Crystal & Space group & System & Method & Remark & Result \\
\hline
N on O's site in amorphous In-Zn oxide (In:Zn = 1:1) & - & at an O site originally bonded to Zn at 1.92 Å, Zn at 1.96 Å, Zn at 2.04 Å, In at 2.21 Å & HSE06 (relaxed in HSE06) & a learned potential made the glass; not checked against measurements, and a related check on crystals missed; one site in one model & transition level below conduction band (0/-1) 0.42 eV; transition level above valence band (0/-1) 1.59 eV \\
splitting of the Ge–Ge bond of the SiGe model cluster Ge(SiH3)2(OH)-GeH3 in water with HF2⁻ as the etching species & - & explicit solvation by 3 extra waters, 1 molar etchant, direct channel, not via an adduct & ωB97M-V/SMD//B3LYP-D4 & this method missed its lab check; ωB97M-V's barriers for Ge and SiGe are far above those from measured etch rates & Gibbs energy barrier at 25 °C (largest rise from the reactants or any minimum reached first) 134.2 kJ/mol; log10 of the Eyring rate per bond in s⁻¹ (25 °C, 1 mol/L of etchant) -10.7; log10 of the second-order Eyring rate constant per bond in L mol⁻¹ s⁻¹ (25 °C, dilute limit) -10.7 \\
clean TiN (100) facet & - & reaction RuCp2 → C10H9Ru* + H* (by C-H scission, on the surface's metal atoms; RuCp2 = bis(cyclopentadienyl)ruthenium) at a full inhibitor layer of 3-hexyne (bound by hexyne → C6H9* + ½ H2; 2.8 per nm²), surface cell area 1.78 nm², p = 10 Pa & transition-state theory on optB88-vdW//r2SCAN+rVV10 & not checked against measurements; a higher saddle may lie on the way; an unconfirmed saddle; its electronic state is in doubt; with estimated vibrations & Arrhenius activation energy of the reaction from the adsorbed state (250 °C) 2.81 eV; log10 of the rate constant of the reaction from the adsorbed state in s⁻¹ (250 °C) -14.3 \\
amorphous multicomponent oxide with In, Ga and Zn cations in a mole ratio of 1:3:6 & - & Zn atom (neighbours O at 1.87 and 1.90 Å; nearest metal Zn at 2.90 Å; 1.74 Å from the defect) with the most spin in its sphere at an O vacancy (charge +1; the missing O was bonded to 1 Ga and 3 Zn; nearest metals Zn at 1.7 Å, Zn at 2.0 Å, Zn at 2.6 Å, Ga at 2.7 Å and Ga at 3.4 Å) & LAK on r2SCAN geometries & not checked against measurements; a learned potential made the glass; the isotropic part lacks core polarization; this form is never the stable one in HSE06 & isotropic ⁶⁷Zn hyperfine coupling 503 MHz; principal ⁶⁷Zn hyperfine value (smallest in size) 492 MHz; principal ⁶⁷Zn hyperfine value (middle in size) 493 MHz; principal ⁶⁷Zn hyperfine value (largest in size) 524 MHz \\
dissociative attachment (e + Ge(SH) → SH⁻ + Ge, gas phase) & - & - & B2GP-PLYP-D3(BJ)//ωB97X-D3(BJ) & not checked against measurements; an atom's spin-orbit lowering may be too small & thermochemical threshold energy at 0 K 1.14 eV \\
monoclinic HfO2 & P21/c & interstitial Ta, charge -2, spin 1/2, about C1 symmetry, nucleus: Hf with 7 O at 2.09 to 2.26 Å, 2.86 Å from the atom with the most spin & r2SCAN on HSE06 geometries & hardly checked against measurements for such a metal; this charge is never the stable one; the orbital term is left out, and may be large; the isotropic part lacks core polarization & isotropic ¹⁷⁷Hf hyperfine coupling a -16.7 MHz; axial ¹⁷⁷Hf hyperfine coupling b (A∥ = a + 2b) -1.62 MHz \\
wurtzite Al0.75Sc0.25N with Ga on 25% of the cation sites & - & stress-free, one quasi-random Al24Sc12Ga12N48 cell, uniform polarization reversal through the layered hexagonal structure & DFT-r2SCAN & - & spontaneous polarization (half the charge switched along c) 119.9 μC/cm² \\
Li2Tl & Cmcm, orthorhombic & r2SCAN cell and atomic positions, with b > c > a & LAK & - & ballistic conductance per area (across the (111) plane) 0.546 ×10¹⁵ S/m² \\